Calculated properties

Q: What does DFT (PBEsol) give for MnPd2 (space group Pnma) (-1% biaxial strain in the (001) plane)?
A: The volume is 14 Å³ per atom.

Task: estimate the PET-MAD-S 1.6+D3(BJ) (machine-learned potential) result for Zr₃Si₃N₈ (space group P6̄, no. 174).
Answer: formation energy -1.3 eV per atom

Q: What does DFT (PBE) give for CoWP (space group Pnma, no. 62) (+1.5% (001) biaxial strain)?
A: The volume is 12 Å³ per atom.

Q: What does EAM (force field) give for CoPtPd₂Ni₄ (space group P4mm, no. 99)?
A: The shear modulus (Hill average) is 60.43 GPa, the Young's modulus (Hill average) is 163.7 GPa, the elastic constant C11 is 239.9 GPa, the elastic constant C12 is 162.5 GPa, the elastic constant C13 is 166.6 GPa and the elastic constant C33 is 219.0 GPa.

Task: estimate the MACE-MPA-0 (machine-learned potential) result for HfNi₆Al (space group P4/mmm, no. 123).
Answer: formation energy -0.5 eV per atom

Task: estimate the DFT (PBEsol) result for Hf₃Ge₃N₈ (space group R3, no. 146).
Answer: lattice constant a 9.975 Å, lattice constant c 6.423 Å, density 7.789 g/cm³ and mean distance to the nearest neighbour 1.892 Å

Q: What does DFT (PBEsol) give for W₂RuFe₃ (space group Ama2, no. 40) (+1% (010) biaxial strain) (remark: doubtful)?
A: The lattice constant a is 7.805 Å, the lattice constant b is 8.096 Å, the lattice constant c is 4.805 Å, the density is 13.92 g/cm³, the mean distance to the nearest neighbour is 2.458 Å and the shortest distance from W to its first shell of neighbours is 2.736 Å.

Task: estimate the DFT-LDA result for Ga₂B₂N₃As (space group Pmm2, no. 25) (2 GPa).
Answer: hole mass (harmonic mean over directions) 0.928 m_e